Task: estimate the DFT-PBEsol result for orthorhombic Ta$_{2}$Nb$_{4}$InSn [Pmmm].
Answer: density 11.02 g/cm³, energy above competing phases 59 meV/atom and states at Fermi level 1.28 per eV per atom

Task: estimate the r2SCAN+rVV10 result for tetragonal CoZnGa$_{2}$ [I4/mmm] (without spin polarization).
Answer: density 8.51 g/cm³, cohesive energy 3.20 eV/atom and states at Fermi level 0.257 per eV per atom

Q: What does DFT-r2SCAN give for trigonal In$_{2}$WO$_{4}$ [P$\bar{3}$m1]?
A: The density is 5.87 g/cm³, the energy above competing phases is 138 meV/atom and the cohesive energy is 5.10 eV/atom.

Q: What does DFT-r2SCAN give for monoclinic Ba$_{4}$Al$_{6}$O$_{13}$ [C2]?
A: The density is 4.00 g/cm³, the energy above competing phases is 87 meV/atom and the cohesive energy is 6.10 eV/atom.

Task: estimate the r2SCAN+rVV10 result for hexagonal MgSb$_{2}$Se$_{2}$S$_{2}$ [P6$_{3}$mc].
Answer: density 4.85 g/cm³, energy above competing phases 54 meV/atom and cohesive energy 3.35 eV/atom

Task: estimate the DFT-r2SCAN result for tetragonal MnFeNi$_{6}$ [P4/mmm].
Answer: density 8.72 g/cm³, energy above competing phases 57 meV/atom, cohesive energy 4.60 eV/atom and states at Fermi level 0.87 per eV per atom

Task: estimate the r2SCAN+U result for monoclinic Li$_{2}$VO$_{3}$ [Cc].
Answer: density 3.71 g/cm³ and energy above competing phases 46 meV/atom

Q: What does DFT-PBEsol give for La3GaO6 [R-3]?
A: The density is 6.25 g/cm³ and the energy above competing phases is 118 meV/atom.

Task: estimate the DFT-r2SCAN result for cubic Sc$_{2}$IrPt [Fm$\bar{3}$m].
Answer: density 11.55 g/cm³, energy above competing phases 35 meV/atom, cohesive energy 6.40 eV/atom and states at Fermi level 0.50 per eV per atom

Q: What does DFT-PBEsol give for orthorhombic VW [Cmmm]?
A: The density is 13.71 g/cm³, the energy above competing phases is -1 meV/atom and the states at Fermi level is 0.76 per eV per atom.

Task: estimate the DFT-r2SCAN result for D03 TaW$_{3}$.
Answer: density 18.69 g/cm³, energy above competing phases 6 meV/atom, cohesive energy 8.05 eV/atom and states at Fermi level 0.40 per eV per atom

Q: What does r2SCAN+rVV10 give for rhombohedral ScSbSe$_{3}$ [R3m]?
A: The density is 5.25 g/cm³, the energy above competing phases is 41 meV/atom and the cohesive energy is 4.10 eV/atom.

Q: What does DFT-r2SCAN give for ordered PdI1.5Br0.5 [P21, monoclinic]?
A: The density is 5.36 g/cm³, the energy above competing phases is 24 meV/atom and the cohesive energy is 2.52 eV/atom.

Task: estimate the r2SCAN+rVV10 result for rhombohedral LaPrTe$_{2}$ [R$\bar{3}$m].
Answer: density 6.71 g/cm³, energy above competing phases -4 meV/atom and states at Fermi level 0.60 per eV per atom

Task: estimate the r2SCAN+U result for T′-phase La$_{2}$CuO$_{4}$.
Answer: density 6.67 g/cm³ and energy above competing phases -20 meV/atom
Experimentally, La2CuO4 (Cmce) has a density of 7.03 g/cm³ (single crystal, annealed in N2).

Q: What does DFT-r2SCAN give for rhombohedral SiB$_{2}$S$_{3}$ [R$\bar{3}$m]?
A: The density is 1.23 g/cm³, the energy above competing phases is 30 meV/atom, the cohesive energy is 4.87 eV/atom and the states at Fermi level is 0.38 per eV per atom.

Task: estimate the DFT (LDA) result for pyrite FeSe$_{2}$.
Answer: density 7.91 g/cm³, energy above competing phases 18 meV/atom and states at Fermi level 0.07 per eV per atom
Experimentally, it has a density of 7.34 g/cm³ (dzharkenite, pyrite type, from X-ray cell).

Q: What does r2SCAN+rVV10 give for rock salt SrTe?
A: The density is 4.83 g/cm³, the energy above competing phases is -338 meV/atom and the cohesive energy is 4.26 eV/atom.
As measured, it has a density of 4.83 g/cm³ (rock-salt) and a cohesive energy of 660 kJ/mol, or 3.42 eV per atom (heats of formation).

Q: What does r2SCAN+rVV10 give for 1T-VSe$_{2}$?
A: The density is 5.61 g/cm³, the energy above competing phases is 12 meV/atom, the cohesive energy is 4.28 eV/atom and the states at Fermi level is 0.46 per eV per atom.

Q: What does DFT-r2SCAN give for rhombohedral MgZrH$_{4}$ [R$\bar{3}$m]?
A: The density is 3.74 g/cm³, the energy above competing phases is 21 meV/atom, the cohesive energy is 3.23 eV/atom and the states at Fermi level is 0.11 per eV per atom.

Task: estimate the r2SCAN+U result for triclinic NaTaMoO$_{6}$ [P1].
Answer: density 5.74 g/cm³ and energy above competing phases 55 meV/atom

Task: estimate the r2SCAN+rVV10 result for orthorhombic Ta$_{9}$As [Cmcm].
Answer: density 16.00 g/cm³, energy above competing phases 25 meV/atom, cohesive energy 7.96 eV/atom and states at Fermi level 0.89 per eV per atom

Task: estimate the DFT-r2SCAN result for tetragonal Y$_{5}$SiS$_{4}$ [I4/m].
Answer: density 4.53 g/cm³, energy above competing phases 0 meV/atom, cohesive energy 5.76 eV/atom and states at Fermi level 0.34 per eV per atom

Task: estimate the DFT-r2SCAN result for tetragonal HfTa$_{4}$C$_{4}$ [I4/m].
Answer: density 14.03 g/cm³, energy above competing phases 59 meV/atom, cohesive energy 8.38 eV/atom and states at Fermi level 0.42 per eV per atom